Simulation summary

optB88-vdW run on Ru3Ir2NiAl2 [P4/mmm], (110) surface, 3.9 Å film finished: electronic density of states near the Fermi level (within about 0.2 eV) = 1.669 states/eV per atom
hybrid DFT (HSE06) run on tetragonal Ag2SnZn2 [No. 127] finished: electronic density of states near the Fermi level (within about 0.2 eV) = 0.304 states/eV per atom